Formula  Symmetry  Theory  Bulk modulus [GPa]
Ba2Pd4AgGe3  P-4m2  DFT-r2SCAN  84
calcium tin phosphide (CaSnP)  #129  r2SCAN+rVV10  54